DFT results

Calculations on a nearest-neighbor Sn_In–N_O pair in bixbyite In2O3 (space group No. 206) (charge state 0, C1 symmetry) with PBEsol at r²SCAN's lattice yield a N-Sn bond distance at the defect site of 2.074 angstrom.